Cd2AsI (I-42d, No. 122) by r2SCAN+SOC -> energy of formation -0.45 eV/atom
RbAg3Mg4Sb4 (I4mm) by PET-OMAD-S (machine-learned potential) -> energy of formation -0.15 eV/atom